Simulation summary

Calculations on Y3RhPd2InSn2 (space group Amm2) with HSE (remark: doubtful: it includes the strain energy of another functional's geometry) yield a formation energy of -1.1 eV per atom. With HLE17, we obtain for N_i^{×} in TiPt6Ga intermetallic (space group P4/mmm, No. 123) (32-atom cell) a density of states within about 0.4 eV of the Fermi level of 0.497 states/eV per atom.